Simulation summary

- HfPtS4 [P-3m1], neutral S vacancy (next to 3 Hf), 24-atom cell: DFT (LDA) (remark: doubtful) total spin moment per cell 0.400 μB, maximum site-projected spin moment 0.095 μB
- orthorhombic InAl3P2Sb2 [Cmm2, #35], substitutional silicon on the antimony site, 1/8 substitution: DFT-r2SCAN substitutional energy 1.16 eV
- trigonal SnGeSi6 [P3m1, #156]: DFT-HSE06 calculated widest gap in the density of states around EF 0.482 eV, calculated energy gap between occupied and unoccupied states 0.482 eV
- MnPd4Ni4 [I4/mmm]: DFT-PBEsol crystal density 10.49 g/cm3, avg. NN distance rNN 2.522 Å, a-axis lattice constant 7.804 Å, unit-cell parameter c 3.717 Å, average distance d_avg from Ni to the 12 nearest atoms 2.596 Å
- tetragonal LiCu4Zn4 [I4/mmm, #139]: SevenNet-0 (machine-learned potential) V/N 13.0 A^3/atom
- monoclinic OsRuP4 [P2/m, #10], substitutional manganese on the ruthenium site, 1/8 substitution: DFT (LDA) (remark: doubtful: it includes the strain energy of another functional's geometry) substitutional energy 0.78 eV
- monoclinic Cd4Zn6Se3STe6 [Cm, #8]: PET-MAD-S 1.6+D3(BJ) (machine-learned potential) S-wave velocity of the polycrystalline material 1.872 km/s, Debye temperature from elastic constants 206.3 K
- tetragonal Ti4WRu3 [P4/mmm, #123]: HISS density of states N(E) averaged over approximately EF ± 0.4 eV 0.362 states/eV per atom
- monoclinic Mo2ReSe6 [Cm, #8], two-dimensional (2D) nanosheet, 1 ML: MS-B86bl calculated Eg 0.00 eV
- orthorhombic IrF4 [Fdd2, #43], (010) surface plane, thickness t = 9.5 Å: DFT-PBEsol maximum site-projected spin moment 1.321 μB
- BaMg2AgSi [Fmm2]: r2SCAN+rVV10 density of states N(E) averaged over approximately EF ± 0.4 eV 0.424 states/eV per atom
- rhombohedral AgCu3Al3 [R3m, #160], (11-20) surface plane, thickness t = 5.5 Å: DFT-r2SCAN (remark: doubtful: the cells may differ in a second way, such as a distortion that only some of them made, so their differences needn't come from the stated change) work function φ 4.28 eV
- CsHgBiF6 [P312], (11-20) surface, 9.4 Å film: DFT (LDA) ionisation energy 6.49 eV
- cubic Ba4S3O [P-43m, #215]: DFT-PBEsol effective mass of electrons 0.39 mₑ
- triclinic Sc5InSb2Te4 [P1, #1]: DFT-PBEsol density of states N(E) averaged over approximately EF ± 0.4 eV 0.474 states/eV per atom, alloy formation enthalpy from the C2/c parent compounds Sc3SbTe2 and In3SbTe2 15.25 meV atom⁻¹
- Hf3TiMo8 [P-4m2]: PET-OMat-S (machine-learned potential) G_Hill 59.72 GPa, VRH Young's modulus 162.7 GPa, c11 281.2 GPa, c12 144.5 GPa, c13 164.1 GPa, c33 261.8 GPa
- tetragonal RbCl2F [P4/mmm, #123], neutral interstitial lithium atom, 32-atom supercell: DFT (LDA) total spin moment per cell 1 μB, maximum site-projected spin moment 0.442 μB
- TaWS3Se [Cm], sheet, 2 layers: HSEsol calculated Eg 0.00 eV
- Ag4In5, (100)-cut slab, slab thickness of about 10 Å: TM (remark: doubtful) density of states N(E) averaged over approximately EF ± 0.2 eV 0.389 states/eV per atom
- tetragonal Ni5Cu [P4/mmm, #123], (110) surface plane, thickness t = 5.2 Å: DFT-r2SCAN surface energy per unit area 2.46 J/m^2
- blue gold (AuIn2), substitutional gadolinium on the indium site, 1/16 substitution: PBEsol+U (remark: doubtful) density of states N(E) averaged over approximately EF ± 0.4 eV 0.362 states/eV per atom
- cubic YbNi4Cd [F-43m, #216], substitutional copper on the nickel site, 1/16 substitution: DFT-r2SCAN (remark: doubtful: it includes the strain energy of another functional's geometry) substitutional energy -0.05 eV
- tetragonal Cs4SrCaMg2Bi4 [I-42m, #121]: PET-MAD-S 1.6 (machine-learned potential) V/N 43.5 A^3/atom
- orthorhombic RuIrO4 [Cmmm, #65], (010) surface plane, thickness t = 6.3 Å: DFT-r2SCAN avg. NN distance rNN 1.940 Å, separation of the film's two opposite outermost atomic planes 5.743 Å, minimum interatomic distance 1.875 Å